Calculated properties

crystal  symmetry  functional  mean atomic volume [Å³/atom]
HfTi3Ge2  I4mm  DFT-r2SCAN  17.0